[LDA] NbNi3 in Pm-3m: computed band gap = 0.00 eV
[AM05] CdPbTeO6 in P312 (remark: doubtful: it includes the strain energy of another functional's geometry): energy of formation = -0.86 eV per atom
[MACE-MPA-0 (machine-learned potential)] CaMnCr4Se8 in F-43m: volume = 23.4 Å³ per atom
[r2SCAN] NbRuAs in F-43m: hole mass (harmonic mean over directions) = 0.603 m_e, shear modulus (Hill average) = 73.56 GPa, Young's modulus (Hill average) = 196.4 GPa, elastic constant C11 = 278.2 GPa, elastic constant C12 = 158.2 GPa
[PBEsol] Sr2MnZnO2Te2 in Cm: volume = 22.8 Å³ per atom
[r²SCAN+D3(BJ)] Ca2GaSbO6 in I4/m: static permittivity = 21.1
[PBEsol] BaMgZnGa2 in I-4m2: bulk modulus = 47 GPa
[PBEsol] AlGa2PBi2 in I-4m2: elastic constant C33 = 78.80 GPa, elastic constant C44 = 31.05 GPa, Poisson's ratio (Hill average) = 0.287, longitudinal speed of sound in a polycrystal = 3.713 km/s, transverse speed of sound in a polycrystal = 2.028 km/s, elastic Debye temperature = 223.1 K